## AlN(0001) with a mixed termination of 75% Al–NH2 and 25% Al–NH3, after F replaces 3.0 × 10¹⁴ NH2 per cm², surface unit cell of 1.00 nm²
HSE06//r2SCAN+rVV10 results
remark: the polar slab has an unscreened field
vacuum level shift relative to the unmodified surface, referenced to the electrostatic potential deep in the slab: 0.53 eV

## rock-salt LaSe in Fm-3m, r2SCAN structure
r2SCAN + Boltzmann transport with a constant relaxation time results
remark: this method missed its lab check on Hall coefficients for a constant mean free path; without dispersion, so weakly bound layers or chains may lie too far apart
ordinary Hall coefficient for ω_cτ ≪ 1 at 295 K (R_H < 0 for electrons): -3.14 ×10⁻¹⁰ m³/C

## the gas-phase reaction Bi(SMe)3 → Bi(SMe)2 + SMe
ωB97M-V//PBE0-D3(BJ) results
remark: not checked against measurements
ΔH_diss(298 K) of the bond: 206.3 kJ mol⁻¹
Δ_rG (298 K, 1 bar): 156 kJ mol⁻¹
Δ_rG (500 K, 1 bar): 120 kJ mol⁻¹
Δ_rG (700 K, 1 bar): 84 kJ mol⁻¹

## bare TiN(100), reaction [C2H6N]* + Ru(chd)(CO)3 → [C2H6N]Ru(chd)(CO)2* + CO (Ru(chd)(CO)3 = tricarbonyl(1,3-cyclohexadiene)ruthenium) at a full inhibitor layer of bis(dimethylamino)dimethylsilane (bound by SiMe2(NMe2)2 → SiC4H12N* + C2H6N*; 1.1 per nm²), less one molecule per cell,, 1.78 nm² cell
rev-vdW-DF2//r2SCAN+rVV10 results
remark: not checked against measurements; from a constrained structure, not a true saddle
TS energy relative to separated reactants: 1.28 eV
barrier height measured from the adsorbed state: 2.14 eV

## decomposition SiCl3* → SiCl2* + Cl* over Si-terminated IrSi(011), indexed with b < a < c
harmonic transition-state theory on r2SCAN+rVV10//rev-vdW-DF2 results
remark: the same calculation in rev-vdW-DF2 missed its lab check on barriers
log10 of the forward rate coefficient in s⁻¹ at 200 °C: 12.4
log10 of the forward rate coefficient in s⁻¹ at 300 °C: 12.4
log10 of the forward rate coefficient in s⁻¹ at 400 °C: 12.5
base-10 logarithm of the per-site reverse rate constant in s⁻¹ at 300 °C and unit coverages: 5.4

## β-ZrF4(-111), reaction Zr* + 4 F* + H(Me2amd)(g) → Zr vacancy + ZrF3(Me2amd)(g) + HF(g) (Me2amd = N,N'-dimethylacetamidinate) at a top Zr atom (originally bonded to 6 F), 1.80 nm² cell
HSE06-D3(BJ)//r2SCAN+rVV10 results
remark: r2SCAN+rVV10 missed its lab check on which materials etch
overall ΔE per removed atom: 2.65 eV

## hydrogenated amorphous silicon carbonitride (SiCN:H) with 39% H (modelled as Si36N22C28H54), reaction Si-N + CH3OH → Si-OCH3 + H-N of one molecule with one Si-N bond, at one 1.75 Å bond picked for a low transition state, with the attacked Si bonded to 1 H and 3 N, and the leaving N to 3 Si at angles of 113° and 122° to the bond
PBE0-D3(BJ) on r2SCAN+rVV10 geometries results
remark: the glass is a bond-switching model; the highest of 2 saddles
calculated E_g (Γ point, TS): 5.55 eV

## pristine W(110), C atom (bonded to 3 H and Si; one of 3 alike) of intact adsorbed SiMe3(OMe), surface concentration Γ = 0.88 nm⁻²
r2SCAN on r2SCAN+rVV10 geometries results
Q_Bader of C (ground state): -0.72 e
CLS_max − CLS_min for C 1s over like atoms (initial state): 0.21 eV